Computed values

Within the study of adsorption in HSE06 (starting from r2SCAN+rVV10's structures), a TlAgCdTe2(001) slab [No. 62] is found to have a S adsorption energy (HSE06) of 0.74 eV.